Simulation summary

When the gas-phase reaction SOCl2 → SCl2 + O is calculated with a collision-limit estimate on ωB97M-V//PBE0-D3(BJ) (remark: not checked against measurements), the log10(k∞,max/s⁻¹) at 200 °C is -29.4, the log10(k∞,max/s⁻¹) at 300 °C is -21.3 and the log10(k∞,max/s⁻¹) at 400 °C is -15.6. When the reaction C6H9* + H2 → hexyne + H* at a full inhibitor layer of 3-hexyne (bound by hexyne → C6H9* + ½ H2; 2.8 per nm²) on bare TiN(100) surface (lateral cell area 1.78 nm², under 10 Pa of gas) is calculated with transition-state theory on rev-vdW-DF2//r2SCAN+rVV10 (remark: r2SCAN+rVV10 missed its lab check on layers' densities and losses), the Arrhenius parameter E_a for the rate constant from the adsorbed state at 250 °C is 0.58 eV, the log10 of the rate constant from the adsorbed state in s⁻¹ at 250 °C is 6.8, the decadic logarithm of the reverse reaction rate constant, k in s⁻¹, at 250 °C is 9.1, the E_a,des of the gaseous product at 250 °C (Arrhenius) is 0.50 eV, the 250 °C desorption rate constant of the gaseous product, as log10(k/s⁻¹) is 12.5 and the lg of the reactive collision probability at the surface at 250 °C is -7.4. We ran optB88-vdW//rev-vdW-DF2 on the reaction Mo(C2H4)Cp2Cl* → MoCp2Cl* + C2H4* on Mo(110) (remark: this method puts whole depositions too far uphill) and found that its Δ_rE for separately adsorbed species is -0.06 eV. We ran RPBE on silicon dioxide (SiO₂) in P3₁21, No. 152 (low-quartz structure, tension ∥ [2-1-13], all other σ_ij = 0) (remark: the indices depend on the axes' setting, which may be turned 180° about c from the usual one) and found that its Cauchy stress at 3.8% tensile strain is 4.31 GPa, its Cauchy stress at 5% tensile strain is 6.45 GPa, its Cauchy stress at 7.5% tensile strain is 10.8 GPa, its Cauchy stress at 10% tensile strain is 15.3 GPa, its Cauchy stress at 12.5% tensile strain is 20.0 GPa and its Cauchy stress at 15% tensile strain is 24.5 GPa. When an O atom (bonded to 3 In; 3.96 Å from the defect) at interstitial H (charge -1; as a hydroxyl; nearest metals In at 2.5 Å, In at 2.7 Å, Ga at 2.9 Å, In at 3.0 Å and Ga at 3.0 Å) in low-density a-InGaZnO₄ (ρ = 5.53 g/cm³) is calculated with HSE06 on r2SCAN geometries (remark: such values missed their lab check; a learned potential made the glass; it may ionize in a larger cell; metals trap two of the electrons, and in HSE06 such forms are almost never as stable as charge +1), the ¹⁷O C_Q is 5.01 MHz. When a Br atom (bonded to Ti of the surface) of reacted HBr (split into Br (on Ti) and H (on Si and Ti)) on bare C54-TiSi2(001) (coverage 0.64 per nm²) is calculated with r2SCAN+rVV10 (remark: the thin slab distorts; the surface is metastable, as it has a lower form; other products may be lower), the interatomic distance of the Br-Ti bond (adsorbate to substrate) is 2.43 angstrom and the vertical distance above the highest heavy atom of the adsorbate-free surface is 2.5 angstrom. When the reaction O-H* + (O)2Hf(NEtMe)2* → (O)3Hf(NEtMe)* + HNEtMe (later ligand exchange; following O-H* + Hf(NEtMe)4 → O-Hf(NEtMe)3* + HNEtMe and then O-H* + O-Hf(NEtMe)3* → (O)2Hf(NEtMe)2* + HNEtMe; the grafted Hf is bonded to three O of the surface) on hydroxylated monoclinic HfO2(001), with 7.6 bridging OH per nm² (1.06 nm² cell) is calculated with transition-state theory on r2SCAN+rVV10 (remark: this method missed its lab check on barriers; may be largely strain), the log10[k(100 °C)/s⁻¹] is 3.2, the log10[k(200 °C)/s⁻¹] is 5.3, the log10[k(300 °C)/s⁻¹] is 6.7 and the log10[k(400 °C)/s⁻¹] is 7.7. When the Sb_Si–Siᵢ pair in elemental silicon (Si) (charge 0, spin 1/2, about Cs symmetry, nucleus: Si with 4 Si at 2.30 to 2.36 Å, 3.69 Å from the atom with the most spin, mean of 2 alike) is calculated with DD-PBE0 on HSE06 geometries, the N↑ − N↓ in the atom's Voronoi cell is 0.020 electrons. When Pt_Si in alpha-trisilicon tetranitride (6c Wyckoff site, 4 N neighbors, mean distance 1.74 Å) is calculated with DFT-HSE06 (remark: spin-orbit coupling matters here, and is left out; less sure for a partly filled d or f shell; the host's gap may be too narrow), the ε(0/+1) − E_v is 1.26 eV, the E_c − ε(0/+1) is 4.88 eV, the ε(-1/0) − E_v is 2.48 eV, the E_c − ε(-1/0) is 3.65 eV, the ε(-2/-1) − E_v is 3.59 eV and the E_c − ε(-2/-1) is 2.54 eV. We ran r2SCAN+rVV10 on HfCl4 adsorbed on a full inhibitor layer of butanoic acid (bound by nPrCOOH → C4H7O2* + ½ H2; 6.3 per nm²) on bare ruthenium(0001) (lateral cell area: 1.57 nm²) (remark: not checked against measurements) and found that its molecular adsorption energy, E(surface + molecule) − E(surface) − E(molecule) is -0.34 eV. We ran rev-vdW-DF2//r2SCAN+rVV10 on the reaction H(g) → H(surface) on bare NiAl(110) following hydrogen adsorption, 26.0 × 10¹⁴ cm⁻² H added (lateral cell area of 0.92 nm²) (remark: r2SCAN+rVV10 missed its lab check; a rebuilt layer, which a real surface needn't reach) and found that its average ΔE of reaction over the coverage range from zero to the present coverage is -2.39 eV. We ran DFT-r2SCAN on (Ge, Ti) co-doped monoclinic Hf₀.₅Zr₀.₅O₂ (P21/c) with 3.12% Ge and 3.12% Ti on the cation sites (stress-free, Hf₁₅Zr₁₅GeTiO₆₄ SQS supercell, one configuration) and found that its mean static k value at fixed strain is 19.8, its lowest eigenvalue of the clamped static dielectric tensor is 16.3, its intermediate principal component of the static permittivity tensor (clamped) is 20.1 and its highest principal static k value at fixed strain is 22.9. When single Nb atom on freestanding 1H-MoSe₂ monolayer with two adjacent Se column vacancies (four Se atoms missing) is calculated with HSE06+rVV10 on r2SCAN+rVV10 geometries (remark: the same calculation in r2SCAN+rVV10 missed its lab check), the E_sheet + E_free atom − E_sheet+atom at the most stable site is 6.80 eV, the transition-state energy for penetration relative to the free atom is -5.92 eV, the energy at the global minimum site vs. adatom on the pristine sheet is -4.53 eV and the E_TS for penetration vs. adatom on the pristine sheet is -3.65 eV. We ran ωB97M-V/SMD//B3LYP-D4 on the aqueous cleavage of the Si-Cl bond of Si(SiH3)3-Cl (a cluster model of silicon after a halogen's etch) by water (helped by NH3) (3 further explicit waters, etchant at 1 mol/L, associative path) (remark: this method missed its lab check; no saddle was found, so a constrained structure stands in for it) and found that its Gibbs free energy of the first transition state (Si-O bond formation) relative to the separated reactants at 25 °C is 29.4 kJ mol⁻¹. When Cu at the Σ11 (113)[1-10] STGB of Ir (fcc) (solute in place of Ir, solute density per area 2.72 nm⁻²) is calculated with DFT-r2SCAN, the minimum Cu–Ir separation is 2.54 angstrom, the Bader partial charge on the Cu solute is 0.37 e and the additional expansion perpendicular to the boundary plane vs. the clean boundary is -0.04 angstrom. When a Ga atom (bonded to 5 O and 1 H; to 4 O without the defect; 1.81 Å from the defect) at interstitial H (charge -1; as H on metal; nearest metals Ga at 1.5 Å, Ga at 1.8 Å, Ga at 3.0 Å, Ga at 3.1 Å and Ga at 3.2 Å) in amorphous Ga-Zn mixed oxide with a molar Ga-to-Zn ratio of 5:1 is calculated with DFT-r2SCAN (remark: such values missed their lab check; a learned potential made the glass; usually not the lowest form at this charge), the NQCC C_Q for Ga-71 is -10.7 MHz and the quadrupolar asymmetry is 0.80. When Mg_Si in 4H-carborundum (Si_k site, net magnetic moment 2 μB when the charge is 0 and 1 μB when it is -1) is calculated with HISS (remark: such values missed their lab check), the E_em for electron capture at q = 0 (vertical, if radiative) is 2.32 eV, the vertical optical ionization energy, electron to the conduction band, initial charge state -1 is 3.18 eV, the vertical emission energy for radiative hole capture at charge state -1 is 0.50 eV and the E_abs for hole photoemission to the valence band from q = 0 (vertical) is 1.36 eV. We ran HISS on an O vacancy near the interface of SiO2 on 4H-SiC(11-20) (0.6 Å into the amorphous SiO2 from interface 1, at a site bonded to 2 Si, Fermi level at the VBM of 4H-SiC, against O2 molecules) (remark: one site in one model; not checked against measurements) and found that its ΔE_f, charge state +2 is 4.53 eV, its ΔE_f, charge state +1 is 4.86 eV and its ΔE_f, charge state 0 is 5.19 eV. When the H₃PO₄-induced splitting of the Si–N bond in a water-solvated silicon nitride cluster (SiF₃-NHSiH₃) (3 additional explicit water molecules, 1 M etchant, associative mechanism) is calculated with r2SCAN-D4/SMD//B3LYP-D4 (remark: this method missed its lab check), the ΔG of the reactant complex vs. separated reactants (25 °C) is 19.0 kJ mol⁻¹, the Gibbs free energy of the first transition state (Si-O bond formation) relative to the separated reactants at 25 °C is 25.7 kJ mol⁻¹, the Gibbs free energy of the first intermediate (adduct) relative to the separated reactants at 25 °C is 3.7 kJ mol⁻¹, the TS2 free energy referenced to the free reactants (H-transfer step, T = 25 °C) is 9.5 kJ mol⁻¹, the free energy of intermediate 2 (an adduct) with respect to the isolated reactants at 25 °C is -18.4 kJ mol⁻¹ and the G(TS3, Si-O forming) − G(separated reactants) at 25 °C is 5.3 kJ mol⁻¹. When a freestanding (001)-oriented monoclinic ZrO₂ (P21/c) thin film with a thickness of 6 cation layers (pristine surfaces, ε_biaxial = +1.5%) is calculated with r2SCAN+rVV10 (remark: not checked against measurements), the CN_eff (cation layer 1 from the surface, two-face average) is 4.8, the CN_eff (cation layer 2 from the surface, two-face average) is 6.2 and the CN_eff (cation layer 3 from the surface, two-face average) is 6.5. When the reaction O-H* + MoO2Cl2 → O-MoO2Cl* + HCl at a full inhibitor layer of bis(dimethylamino)dimethylsilane (bound by SiMe2(NMe2)2 + H* → SiC4H12N* + C2H7N; 1.8 per nm²), less one molecule per cell, on amorphous Al2O3 with 7.2 OH per nm² (1.11 nm² cell) is calculated with r2SCAN+rVV10 (remark: one patch of a glass that a learned potential made; the slab has a lower form), the reacting H-Cl distance at the transition state is 1.50 angstrom, the reacting Mo-O distance at the transition state is 1.91 angstrom, the reacting O-H distance at the transition state is 1.26 angstrom and the reacting Mo-Cl distance at the transition state is 2.96 angstrom. We ran rev-vdW-DF2 on the reaction SiCl3* → SiCl2* + Cl* on W(110) and found that its Si-Cl separation at the saddle point for the dissociating bond is 2.35 angstrom, its imaginary frequency of the transition state (magnitude, rigid slab) is 54 cm^-1, its transition-state net Bader charge of the adsorbate is -0.65 e and its zero-point energy correction to the forward activation energy is -0.01 eV. We ran r2SCAN with semicore states on an O atom (bonded to 3 Ga at 1.83 to 2.22 Å) in amorphous Ga2O3 (defect-free, quenched sample 4) (remark: such values missed their lab check; a learned potential made the glass) and found that its ¹⁷O C_Q is 5.58 MHz. We ran DFT (LDA) on Mn-doped monoclinic HfO₂ (P21/c) with Mn on 6.25% of cation sites and charge-compensating vacancies on 3.12% of O sites (stress-free, Hf₃₀Mn₂O₆₂ SQS supercell, one configuration) (remark: not checked against measurements) and found that its orientationally averaged ε_∞ is 5.03.